dissociation of adsorbed CH₃CH into adsorbed CH₂CH and H on Rh(100); rev-vdW-DF2; breaking C-H bond distance at the TS: 1.51 angstrom; imaginary frequency of the transition state (magnitude, rigid slab): 769 1/cm; net charge on the adsorbate at the saddle point (Bader partitioning): -0.17 e; zero-point vibrational energy correction to the forward reaction barrier: -0.08 eV
splitting of surface-bound CH₃CH(CH₃)NCH into surface-bound CH₃C(CH₃)NCH and one hydrogen adatom on the nickel/silicon-terminated (010) face of NiSi (b the shortest axis, c the longest); rev-vdW-DF2; breaking C-H bond distance at the TS: 1.54 angstrom; imaginary frequency of the transition state (magnitude, rigid slab): 680 1/cm; net charge on the adsorbate at the saddle point (Bader partitioning): -1.59 e; zero-point vibrational energy correction to the forward reaction barrier: -0.19 eV
reaction Ir(MeCp)(cod)* + O* → Ir(cyclo[CCH2CH2CHCHCH2CH2CH])(MeCp)* + OH* on Ir(211) precovered with 7.7 O per nm², 1.82 nm² cell, cod: 1,5-cyclooctadiene; rev-vdW-DF2; breaking C-H bond distance at the TS: 1.56 angstrom; H-O bond length in the transition state (forming bond): 1.09 angstrom; imaginary frequency of the transition state (magnitude, rigid slab): 430 1/cm; net charge on the adsorbate at the saddle point (Bader partitioning): 0.21 e; zero-point vibrational energy correction to the forward reaction barrier: -0.16 eV
dissociation of adsorbed CH₃CHCH₂ into adsorbed CH₂CHCH₂ and adsorbed H on the Si-terminated (011) surface of PtSi (b < a < c setting) precovered with 15.8 Si per nm², in-plane cell area 1.58 nm²; rev-vdW-DF2 (remark: the barrier may be too high, as the path starts above the reactants' lowest state; the surface itself rearranges; the search may have missed a lower arrangement of the layer); breaking C-H bond distance at the TS: 1.35 angstrom; imaginary frequency of the transition state (magnitude, rigid slab): 785 1/cm; net charge on the adsorbate at the saddle point (Bader partitioning): -0.58 e; zero-point vibrational energy correction to the forward reaction barrier: -0.19 eV
HCOOH(ads) → COOH(ads) + H(ads) on acetylacetonate-covered Ru(10-15) (1.8 ligands/nm²), 1.69 nm² cell, acac: acetylacetonate; rev-vdW-DF2 (remark: the saddle is mainly another motion than the bond's breaking); breaking C-H bond distance at the TS: 1.14 angstrom; imaginary frequency of the transition state (magnitude, rigid slab): 207 1/cm; net charge on the adsorbate at the saddle point (Bader partitioning): -0.39 e; zero-point vibrational energy correction to the forward reaction barrier: -0.05 eV
adsorbed CHNH → adsorbed CNH + adsorbed H on θ-CuAl₂(101) with Al/Cu termination; rev-vdW-DF2; breaking C-H bond distance at the TS: 1.59 angstrom; imaginary frequency of the transition state (magnitude, rigid slab): 1025 1/cm; net charge on the adsorbate at the saddle point (Bader partitioning): -1.52 e; zero-point vibrational energy correction to the forward reaction barrier: -0.18 eV
dissociation of adsorbed CH₂CN into adsorbed CHCN and H on the Hf/N-terminated HfN(100) surface; rev-vdW-DF2; breaking C-H bond distance at the TS: 1.64 angstrom; imaginary frequency of the transition state (magnitude, rigid slab): 1114 1/cm; net charge on the adsorbate at the saddle point (Bader partitioning): -1.30 e; zero-point vibrational energy correction to the forward reaction barrier: -0.18 eV
the reaction Mo(PhMe)2* → Mo(cyclo[C(CH2)CHCHCHCHCH])(PhMe)* + H* on Mo(110) precovered with 9.1 H per nm², 1.75 nm² cell; rev-vdW-DF2; breaking C-H bond distance at the TS: 1.46 angstrom; imaginary frequency of the transition state (magnitude, rigid slab): 923 1/cm; net charge on the adsorbate at the saddle point (Bader partitioning): -0.76 e; zero-point vibrational energy correction to the forward reaction barrier: -0.16 eV
the reaction Ta(CH3)3Cl2* → Ta(CH2)(CH3)2Cl2* + H* on Si-terminated TaSi2(10-12) precovered with 6.5 I per nm², 1.53 nm² cell; rev-vdW-DF2 (remark: the surface itself rearranges; the layer rearranges into a higher form than its reference, and a lower one may exist; the search may have missed a lower arrangement of the layer); breaking C-H bond distance at the TS: 1.66 angstrom; imaginary frequency of the transition state (magnitude, rigid slab): 808 1/cm; net charge on the adsorbate at the saddle point (Bader partitioning): -0.69 e; zero-point vibrational energy correction to the forward reaction barrier: -0.14 eV
reaction Ru(dmbd)(CO)3* → Ru(CH3C(CH2)C(CH2)CH2)(CO)3* + H* on Al-terminated RuAl(100) precovered with 1.9 CH3CH(CH2)CH3 per nm², 1.61 nm² cell, dmbd: 2,3-dimethylbutadiene; rev-vdW-DF2 (remark: DFT didn't follow the whole path); breaking C-H bond distance at the TS: 1.83 angstrom; imaginary frequency of the transition state (magnitude, rigid slab): 565 1/cm; net charge on the adsorbate at the saddle point (Bader partitioning): -3.55 e; zero-point vibrational energy correction to the forward reaction barrier: -0.20 eV
the reaction Cu(acac)* → Cu(CH3C(O)CHC(CH2)O)* + H* on Al/Cu-terminated η2-CuAl(001) (axes b < c < a), acac: acetylacetonate; rev-vdW-DF2; breaking C-H bond distance at the TS: 1.62 angstrom; imaginary frequency of the transition state (magnitude, rigid slab): 756 1/cm; net charge on the adsorbate at the saddle point (Bader partitioning): -1.96 e; zero-point vibrational energy correction to the forward reaction barrier: -0.16 eV
the reaction CH3CHCH3* → CH3CCH3* + H* on Mo/Si-terminated tetragonal MoSi2(110); rev-vdW-DF2; breaking C-H bond distance at the TS: 1.86 angstrom; imaginary frequency of the transition state (magnitude, rigid slab): 571 1/cm; net charge on the adsorbate at the saddle point (Bader partitioning): -0.94 e; zero-point vibrational energy correction to the forward reaction barrier: -0.15 eV